DFT results

formula, space group, case, theory, E_form [eV/atom]
orthorhombic O₂PbTi, "Cmcm, orthorhombic", no spin, r²SCAN+U+rVV10, -2.40